[ωB97M-V//ωB97X-D3(BJ)] the gas-phase ion-pair formation e⁻ + SCl3 → SCl2⁺ + Cl⁻ + e⁻ (remark: not checked against measurements): thermochemical threshold energy at 0 K = 6.50 eV
[r²SCAN] Mg-substituted polar orthorhombic HfO2 with Mg on 3.12% of cation sites and 1.56% of the O sites vacant to compensate it, (111) layer biaxially strained by -1%, one Hf31MgO63 quasirandom cell, no configurational averaging (remark: not checked against measurements): lattice constant a = 5.217 Å, lattice constant b = 5.016 Å, lattice constant c = 5.052 Å
[PBE0-D3(BJ)//ωB97X-D3(BJ)] gas-phase dissociative electron attachment e⁻ + SnMe4 → SnMe3⁻ + CH3 (remark: not checked against measurements): thermochemical threshold energy at 0 K = 1.42 eV
[PBEsol] Sr-substituted polar orthorhombic ZrO2 with Sr on 3.12% of cation sites and 1.56% of the O sites vacant to compensate it, Zr31SrO63 SQS (one configuration), (001) film, in-plane strain -3% biaxial, single domain, long axis labelled 1, polarization axis labelled 3 with its sense taken from the fluorite parent (remark: not checked against measurements): elastic constant C44 = 83 GPa, elastic constant C55 = 90 GPa, elastic constant C66 = 130 GPa
[HSE06 on r2SCAN geometries] gallium zinc oxide (amorphous, 1 Ga per 2 Zn), Zn atom (bonded to 4 O; 3.73 Å from the defect) at interstitial H (charge -1; as a hydroxyl; nearest metals Ga at 2.3 Å, Zn at 2.3 Å, Zn at 2.4 Å, Zn at 2.6 Å and Zn at 2.7 Å) (remark: such values missed their lab check; a learned potential made the glass; metals trap two of the electrons, and in HSE06 such forms are almost never as stable as charge +1; includes a lasting rearrangement of the glass): quadrupole coupling C_Q of ⁶⁷Zn = -18.7 MHz
[r2SCAN+rVV10] monoclinic (P21/c) Hf0.5Zr0.5O2 with Ga on 3.12% of the cation sites and Ta on 3.12% of the cation sites, stress-free, one quasi-random Hf15Zr15GaTaO64 cell (remark: not checked against measurements): energy relative to the polar Pca21 phase = -38.7 meV per formula unit
[LC-ωPBE-D3(BJ)/SMD//B3LYP-D4] aqueous reaction with reactants HCl and SiF3(NHSiH3) and products SiF3Cl and SiH3(NH2), pure water as a continuum only, non-dissociated solutes at 1 mol/L (remark: checked against only a few measurements): Gibbs energy of reaction at 25 °C = 4.1 kJ/mol
[r2SCAN+rVV10] polar orthorhombic (Pca21) Hf0.25Zr0.75O2 with Gd on 12.5% of the cation sites and compensating vacancies on 3.12% of the O sites, stress-free, one quasi-random Zr21Hf7Gd4O62 cell (remark: not checked against measurements; the polar phase is strongly distorted; a more distorted form of the stress-free polar phase is lower): lattice constant a = 5.249 Å, lattice constant b = 5.125 Å, lattice constant c = 5.127 Å